When a (001)-oriented low-temperature Al11Mn4 surface is calculated with r2SCAN meta-GGA (remark: on (001), next to Al and Mn), the E_ads(dissociated H2, adjacent fragments, r2SCAN) is -0.52 eV. We ran HSE06 hybrid DFT on CuBa2O2Br (R-3m) and found that its theoretical direct gap Eg^dir is 3.83 eV and its theoretical band gap with SOC is 3.81 eV.